Formula	Space group	System	measured	Method	Remark	Result
Sm<sub>3</sub>SbO<sub>7</sub>	Cmcm, orthorhombic	-	-	r2SCAN	without LO-TO splitting	highest zone-center phonon 757 cm⁻¹
Hf2Cu2In	P42/mnm	(112) surface	-	r2SCAN	-	surface energy 1.9 J/m²
L12 Pt<sub>3</sub>Mn	Pm-3m, cubic	(221) slab	-	r2SCAN	-	surface energy 2.0 J/m²
h-MnLiBO<sub>3</sub>	-	(10-11) slab	-	r2SCAN+U	-	adsorption energy of H2O on a metal or metalloid ion -1.13 eV; adsorption energy of NH3 on a metal or metalloid ion -1.18 eV; adsorption energy of H2O on a metal or metalloid ion less that of NH3 0.05 eV
ZrO<sub>2</sub>	Pca2<sub>1</sub>, orthorhombic	As-for-Zr substitution (As<sub>Zr</sub>)	-	r2SCAN, against HSE06's band edges	-	defect's donor level, below the conduction-band bottom 3.02 eV; defect's acceptor level, above the valence-band top 2.48 eV; defect's deepest level, from the nearer band edge 2.48 eV
Pb7ZnZr8O24	P1	-	-	PBEsol	-	density 7.61 g/cm³; energy above competing phases 62 meV/atom
chalcopyrite GaCuS<sub>2</sub>	-	(110) slab, against: ZnS	-	HSE06, as a correction to r2SCAN+rVV10	-	ionisation energy by HSE06 6.02 eV; electron affinity by HSE06 3.69 eV
Mn2RhTe6	C2/m	-	-	r2SCAN+rVV10	-	formation energy -0.4 eV per atom
InAgLiF<sub>5</sub>	C2/c, monoclinic	-	-	r2SCAN+rVV10	-	magnetic moment 0.0 μB per atom
ZrB	Pnma, orthorhombic	-	ZrB (NaCl type, Fm-3m): density 6.7 g/cm³ (X-ray)	r2SCAN	-	density 6.23 g/cm³; energy above competing phases 60 meV/atom; cohesive energy 6.68 eV/atom; states at Fermi level 0.58 per eV per atom
Sr3Sc2O6	I4/mmm	(001) surface	-	band alignment in G0W0 (on r2SCAN's bands)	about 0.5 eV more on a face of like energy	ionisation energy by G0W0 5.90 eV; electron affinity by G0W0 at the most stable face 1.21 eV
GaNiY	Pnma, orthorhombic	(101) slab	-	RPBE	-	adsorption energy of H by RPBE -0.71 eV; adsorption energy of CO by RPBE -1.808 eV; adsorption energy of H less that of CO by RPBE 1.10 eV
Ti<sub>15</sub>Hf<sub>8</sub>AgO<sub>48</sub>	Cm, monoclinic	-	-	HSE06	-	calculated band gap 1.7 eV
SnBeP<sub>2</sub>	I-42d, tetragonal	(110) slab	-	the study of adsorption in HSE06 (starting from r2SCAN's structures)	-	adsorption energy of H by HSE06 -0.71 eV
Ta3TeI6Br	P3m1	-	-	HSE06+D3	-	volume 29 Å³ per atom
ordered Cd<sub>0.8</sub>Zn<sub>0.2</sub>Se	R3m, rhombohedral	-	-	DD-r2SCANH with spin-orbit coupling	-	calculated band gap 1.8 eV